First-principles data

Experimentally, SiO2 (amorphous) has a mean surface energy of 0.27 J/m² (surface enthalpy). According to rigid-ion Morse (force field), SiO₂(010) in Pna2₁ (film thickness 7.1 Å) (remark: doubtful) has a surface energy σ of 2.03 J/m². According to PBE, the (110) surface of zinc-blende GaSb in F-43m (17.3 Å film) (remark: doubtful: it includes the strain energy of another functional's geometry) has a surface energy σ of 0.47 J/m². At the PBE level, NiAs₂(001) in C2/c (film thickness 10.5 Å) (remark: doubtful: it includes the strain energy of another functional's geometry) shows a surface energy σ of 0.98 J/m². At the r2SCAN level, the (10-10) surface of ZrSiC2 in P63mc (11.4 Å film) shows a surface energy σ of 1.16 J/m². Experimentally, Fe (Im-3m) has a mean surface energy of 2.1 J/m² (generally measured just below the melting point). At the r2SCAN+rVV10 level, bcc Fe(001) in Im3̄m (film thickness 21.2 Å) (remark: doubtful: it includes the strain energy of another functional's geometry) shows a surface energy σ of 2.61 J/m². According to PBEsol, the (010) surface of orthorhombic NiGe in Pnma (7.0 Å film) (remark: doubtful: it includes the strain energy of another functional's geometry) has a surface energy σ of 1.68 J/m². At the MACE-MPA-0 (machine-learned potential) level, Mg₃ZnO₄(112̄0) in R3̄m (film thickness 7.5 Å) shows a surface energy σ of 1.87 J/m². According to PBEsol, the (010) surface of HfMoSi in Pnma (5.2 Å film) has a surface energy σ of 2.89 J/m². At the PBEsol level, the (11-20) surface of In3Al2P5 in R3m (8.1 Å film) shows a surface energy σ of 0.73 J/m². According to PBE, WGeSi(001) in C2/m (film thickness 6.1 Å) has a surface energy σ of 1.39 J/m². As measured, TiO2 (rutile, P42/mnm) has a mean surface energy of 2.2 J/m² (anhydrous surface). At the PET-OMat-S (machine-learned potential) level, the (001) surface of rutile TiO2 in P42/mnm (7.4 Å film) shows a surface energy σ of 1.51 J/m². According to PBE, Ge₅STe₄(010) in Cm (film thickness 4.1 Å) (remark: doubtful: it includes the strain energy of another functional's geometry) has a surface energy σ of 0.13 J/m². Experimentally, TiC (Fm-3m) has a mean surface energy of 1.19 J/m² (face). According to PBEsol, the (110) surface of zinc-blende TiC in F-43m (5.0 Å film) has a surface energy σ of 2.10 J/m². At the PBEsol level, NaFeAs(100) in P4/nmm (film thickness 7.7 Å) (remark: doubtful) shows a surface energy σ of 1.15 J/m². According to PBE, Sn₃SiGeC₃(112̄0) in R3m (film thickness 3.6 Å) has a surface energy σ of 0.44 J/m². In the lab, InAs (F-43m) shows a surface energy of 0.43 J/m² (single crystal, (110) face, indentation). According to PBEsol, wurtzite InAs(101̄0) in P6₃mc (film thickness 7.4 Å) has a surface energy σ of 0.46 J/m². According to LDA, the (010) surface of Ge2N2O in Cmc21 (11.6 Å film) (remark: doubtful: it includes the strain energy of another functional's geometry) has a surface energy σ of 1.78 J/m². According to vdW-DF-cx, LaAuAl₃(100) in I4mm (film thickness 6.5 Å) (remark: doubtful: it includes the strain energy of another functional's geometry) has a surface energy σ of 1.56 J/m². When Ti (P63/mmc) is measured, the mean surface energy is 1.7 J/m². At the EAM (force field) level, alpha-Ti(101̄0) (film thickness 12.7 Å) shows a surface energy σ of 1.36 J/m². At the MACE-MPA-0 (machine-learned potential) level, Fe₂VN₃(112̄0) in P3m1 (film thickness 6.0 Å) shows a surface energy σ of 1.06 J/m². At the PET-OMat-S (machine-learned potential) level, CrB-type SrSi(100) in Cmcm (film thickness 4.8 Å) shows a surface energy σ of 0.61 J/m². At the PBE level, WRuO₄(100) in Cmmm (film thickness 13.5 Å) (remark: doubtful: it includes the strain energy of another functional's geometry) shows a surface energy σ of 1.18 J/m². According to r2SCAN, TiW₂CN₂(112̄0) in P6̄m2 (film thickness 8.6 Å) has a surface energy σ of 3.50 J/m². According to PBE, the (010) surface of MnP-type PdSi in Pnma (10.4 Å film) (remark: doubtful: it includes the strain energy of another functional's geometry) has a surface energy σ of 1.44 J/m². According to MACE-MPA-0 (machine-learned potential), KNbS₂(112̄0) in P6₃/mmc (film thickness 5.1 Å) has a surface energy σ of 0.65 J/m². According to MACE-MPA-0 (machine-learned potential), ScAu₂(100) in I4/mmm (film thickness 7.0 Å) has a surface energy σ of 1.38 J/m². According to PBE, Ni₂Au₃Al₃(110) in P4mm (film thickness 4.6 Å) (remark: doubtful: it includes the strain energy of another functional's geometry) has a surface energy σ of 1.00 J/m². At the PET-MAD-S 1.6 (machine-learned potential) level, the (100) surface of LaAl4 in I4/mmm (8.7 Å film) shows a surface energy σ of 1.03 J/m². According to PET-OMat-S (machine-learned potential), the (110) surface of galena (PbS) in Fm-3m (6.4 Å film) has a surface energy σ of 0.58 J/m². According to PBE, MnNbC₂(101̄0) in P6₃/mmc (film thickness 4.9 Å) (remark: doubtful: it includes the strain energy of another functional's geometry) has a surface energy σ of 1.96 J/m². According to PET-MAD-S 1.6 (machine-learned potential), rhombohedral LiNbO₃(112̄0) in R3c (film thickness 10.3 Å) has a surface energy σ of 1.17 J/m². At the r2SCAN level, Co₃Cu₂(001) in Immm (film thickness 12.6 Å) (remark: doubtful: it includes the strain energy of another functional's geometry) shows a surface energy σ of 1.94 J/m².